Task: estimate the r2SCAN result for Mo2MgN4 [R-3m, rhombohedral].
Answer: ΔHf -0.79 eV per atom